According to rev-vdW-DF2, the band of the antisymmetric deformation of CH3 bonded to Si (6 modes per cell) at the reacting site after the step Ge-H* + SiMe3(NMe2) → Ge-SiMe3* + HNMe2 on Ge(100)-(2×1), with one H on each dimer atom (1.3 nm² cell) (remark: not checked against measurements; the product may have lower forms) has an infrared intensity (per cell, field normal to the surface) of 6.3 km/mol.
According to r²SCAN-D4//ωB97X-D3(BJ), gaseous MoMe(CO) (name: carbonyl(methyl)molybdenum) (remark: not checked against measurements) has a vertical ionization energy of 7.85 eV and an adiabatic ionization energy of 6.95 eV.
According to optB88-vdW//r²SCAN+rVV10, methoxo(methyl)bis(methylcyclopentadienyl)hafnium adsorbed on a full inhibitor layer of bis(dimethylamino)dimethylsilane (bound by SiMe2(NMe2)2 + H* → SiC4H12N* + C2H7N; 1.7 per nm²), less one molecule per cell, on amorphous HfO2 with 6.7 OH per nm² (1.19 nm² cell) (remark: not checked against measurements; one patch of a glass that a learned potential made) has a molecular adsorption energy (negative if bound) of -1.71 eV.
At the r²SCAN-D4//ωB97X-D3(BJ) level, the gas-phase dissociative electron attachment e⁻ + MoO(NMe2) → MoO + NMe2⁻ (remark: not checked against measurements) shows a thermochemical threshold energy at 0 K of 3.10 eV.
According to r2SCAN, an extra Hf atom in amorphous TiN (relaxed from the largest voids, mean over sites) (remark: a learned potential made the glass) has a Bader charge of Hf (at the easiest hop's saddle) of 1.96 e, a Bader volume of Hf (at the easiest hop's saddle) of 11.7 Å³, a magnetic moment of Hf (at the easiest hop's saddle) of 0.0 μB and a distance from Hf to its nearest atom (at the easiest hop's saddle) of 2.06 Å.
According to r²SCAN (VASP), Cd_Au at the (111) CTB in gold (Au) in Fm-3m has a relaxation volume (far from the fault) of 2.1 Å³.
At the DD-r²SCAN level, an Au-for-Zr substitution (AuZr) in monoclinic zirconium(IV) oxide (lowest-energy configuration for each charge state) (remark: not checked against measurements) shows a relaxation volume (charge +2, Fermi level at the valence band top) of -0.8 Å³ and a relaxation volume (charge +2, Fermi level at the conduction band bottom) of -0.2 Å³.
At the LAK on r²SCAN geometries level, an O atom (bonded to 1 In, 1 Ga and 2 Zn; 2.95 Å from the defect) at an O vacancy (charge 0; the missing O was bonded to 2 Ga and 1 Zn; nearest metals Zn at 1.4 Å, Ga at 1.7 Å, Ga at 2.8 Å, Ga at 3.6 Å and In at 3.7 Å) in a-InGaZnO4 (low density, 5.24 g/cc) (remark: such values missed their lab check; a learned potential made the glass) shows a quadrupole coupling C_Q of ¹⁷O of 2.51 MHz.
At the r²SCAN ΔSCF on r²SCAN+rVV10 geometries level, a surface Ru atom (bonded to H and 9 Ru, and to Si of the adsorbate; 1.2 Å below the adsorbate-free surface's top heavy atom) beside intact adsorbed SiH3(NiPr2) on Ru(0001) slab with an ordered (2×2) overlayer of O adatoms in threefold hcp positions (¼ monolayer) (at a coverage of 0.99/nm²) (remark: its lab check passed, but had no case like this; at best metastable, as a reacted form is lower) shows a core-level Ru 3d5/2 binding energy (from the Fermi level, calibrated to one measured line) of 279.59 eV, a core-level Ru 3d5/2 binding-energy shift (relative to the substrate's own line) of -0.40 eV, an initial-state part of the Ru 3d5/2 shift (relative to the substrate's own line) of -0.43 eV and a final-state (screening) part of the Ru 3d5/2 shift (relative to the substrate's own line) of 0.03 eV.
At the HSE06 level, C on Si's site next to interstitial C in diamond cubic Si in Fd-3m (charge -1, spin 1/2, about C2v symmetry, nucleus: Si with 4 Si at 2.34 to 2.36 Å, 5.49 Å from the atom with the most spin, mean of 4 alike) (remark: the isotropic part lacks core polarization) shows a principal ²⁹Si hyperfine value (smallest in size) of -8.72 MHz, a principal ²⁹Si hyperfine value (middle in size) of -8.96 MHz and a principal ²⁹Si hyperfine value (largest in size) of -11.6 MHz.
At the rev-vdW-DF2//r²SCAN+rVV10 level, Mo(CO)6 adsorbed on a full inhibitor layer of methanesulfonic acid (bound by MeSO3H → CH3SO3* + ½ H2; 5.9 per nm²) on pristine Mo(110) (lateral cell area: 1.54 nm²) (remark: not checked against measurements) shows a molecular adsorption energy (negative if bound) of -0.39 eV.
At the rev-vdW-DF2 level, the band of the scissor of NH2 bonded to Si (one mode per cell) at the reacting site after the step N-H* + SiMe3Cl → N-SiMe3* + HCl on β-Si3N4(0001) with surface densities of 6.0 nm⁻² for NH2 and 6.0 nm⁻² for NH (lateral cell size 1.5 nm²) (remark: not checked against measurements; the product may have lower forms) shows an infrared intensity (per cell, field normal to the surface) of 16 km/mol.
At the r²SCAN+rVV10 level, Pca2₁ ZrO2 with 6.25% Ga on cation sites, compensated by vacancies on 1.56% of O sites (one Zr30Ga2O63 quasi-random supercell as a single-domain (001) film, equibiaxial strain of -1%, Voigt axes set with 1 on the long axis and 3 on the polarization vector counted from the fluorite structure) (remark: not checked against measurements) shows a piezoelectric constant d33,f of a clamped film (along its normal) of -2.31 pm/V.
According to B2GP-PLYP-D3(BJ)//ωB97X-D3(BJ), the gas-phase dissociative electron attachment e⁻ + RhMe(CO)2 → Rh(CO)2⁻ + CH3 (remark: not checked against measurements) has a thermochemical threshold energy at 0 K of -0.25 eV.
According to r2SCAN, an O atom (bonded to 3 In and 1 Zn; 3.40 Å from the defect) at an O vacancy holding one H (charge -1; as H on metal; the missing O was bonded to 1 Ga and 2 Zn; nearest metals In at 1.6 Å, In at 1.8 Å, Zn at 1.9 Å, Zn at 3.5 Å and In at 3.6 Å) in amorphous In-Ga-Zn oxide (In:Ga:Zn = 5:1:3) (remark: such values missed their lab check; a learned potential made the glass; it may ionize in a larger cell; metals trap two of the electrons, and in HSE06 such forms are almost never as stable as charge +1) has a quadrupole coupling C_Q of ¹⁷O of 1.77 MHz and a field-gradient asymmetry η of 0.14.
According to transition-state theory on ωB97M-V//r²SCAN+rVV10, the etch step (*CH2)2(*O)SiF + HCl(g) → (*CH2)(*O)SiClF + *CH3 (HCl breaking the Si-C back bond; CH2 in place of two of the site's O neighbours) on hydroxylated α-cristobalite SiO2(101) with 4.9 single silanols per nm² (lateral cell area of 1.63 nm²) (remark: r2SCAN+rVV10 missed its lab check on barriers) has a log10 of the rate of crossing the barrier in s⁻¹ (from the gas at 1 Torr, per free site, 25 °C) of -27.5, a log10 of the rate of crossing the barrier in s⁻¹ (from the gas at 1 Torr, per free site, 250 °C) of -14.8, a log10 of the rate of crossing the barrier in s⁻¹ (from the gas at 1 Torr, per free site, 600 °C) of -7.9, a log10 of the rate constant of crossing the barrier in s⁻¹ (from the adsorbed state, 25 °C) of -24.8, a log10 of the rate constant of crossing the barrier in s⁻¹ (from the adsorbed state, 250 °C) of -9.1 and a log10 of the rate constant of crossing the barrier in s⁻¹ (from the adsorbed state, 600 °C) of -0.7.
At the r²SCAN-D4//rev-vdW-DF2 level, solid In(tBu)3 (molecular solid, P21/c, 4 f.u. per primitive cell) (remark: the same calculation in rev-vdW-DF2 missed its lab check on differences between like compounds) shows a static sublimation energy (no vibrations) of 86.8 kJ/mol, a sublimation enthalpy at 298 K (estimated as the static energy minus 2RT) of 81.8 kJ/mol and a D4 dispersion part of the static sublimation energy of 57.4 kJ/mol.
According to PBEsol, perovskite CaHfO3 ((111) film at -2% biaxial strain, space group P21/c) (remark: not checked against measurements) has a lowest zone-center optical phonon (20-atom cell, no LO-TO splitting) of 83 cm-1 and a highest zone-center optical phonon (20-atom cell, no LO-TO splitting) of 805 cm-1.
According to r2SCAN, a substitutional Mn atom (MnTa) in bcc elemental tantalum (remark: the same calculation in PBEsol missed its lab check) has a relaxation volume of -7.5 Å³, a slope of the formation energy with tensile biaxial strain in the (110) plane of 90 meV/% and a slope of the formation energy with tensile strain under uniaxial stress along [100] of 24 meV/%.
According to PBEsol ΔSCF on r²SCAN+rVV10 geometries, an O atom (in ClMoO2; bonded to Mo, and to Ga of the surface) of the adsorbed product of the step MoO2Cl2 → MoO2Cl* + Cl* on clean β-Ga2O3(010) surface (at a coverage of 0.73/nm²) (remark: not checked against measurements; the surface is metastable, as it has a lower form; the product may have lower forms) has a core-level O 1s binding-energy shift (relative to O bonded to Mo in gaseous MoO2Cl2) of -1.48 eV.
At the RPBE level, the N interstitial (N(i)) in platinum monosilicide (PtSi) in Pnma (remark: not checked against measurements; the crystal distorts easily, so it may depend on the cell; a host atom left its site as it relaxed) shows a formation energy relative to that of N's most stable site (extreme Pt-rich limit, where a native defect costs no energy) of 1.47 eV, a formation energy relative to that of N's most stable site (extreme Si-rich limit, where a native defect costs no energy) of 2.05 eV and a formation energy relative to that of N's most stable site (chemical potentials midway between their two extremes) of 1.76 eV.
According to r2SCAN, an In atom (bonded to 5 O and 1 H; to 5 O without the defect; 2.05 Å from the defect) at interstitial H (charge -1; as H on metal; nearest metals In at 1.8 Å, In at 2.0 Å, Zn at 3.0 Å, Zn at 3.0 Å and Zn at 3.2 Å) in a-In–Ga–Zn–O with cation ratio In:Ga:Zn = 1:1:4 (remark: such values missed their lab check, which had only other elements; a learned potential made the glass; usually not the lowest form at this charge; includes a lasting rearrangement of the glass) has a quadrupole coupling C_Q of ¹¹⁵In of -245 MHz and a field-gradient asymmetry η of 0.18.
At the r²SCAN+rVV10 level, a 5-layer stack of WSe2 in AbA CaC AcA CbC BcB stacking (sites lettered from the bottom, anions in capitals) (remark: not checked against measurements) shows an interlayer binding energy (per interface) of 22.21 meV/Å², an electrostatic potential step (vacuum above minus below) of -0.7 mV and an out-of-plane 2D polarization (positive upward) of -0.006 pC/m.
At the DLPNO-CCSD(T)/CBS//B3LYP-D4 plus ωB97M-V/SMD solvation with no outer waters level, the anation of aqueous [GaF3(H2O)3] by F⁻ to give [GaF4(H2O)2]⁻ and H2O (remark: the same calculation in ωB97M-V/SMD missed its lab check; the method's mean absolute error on like measurements is 9.5 log units) shows a log10 of the binding constant at 25 °C of 15.7.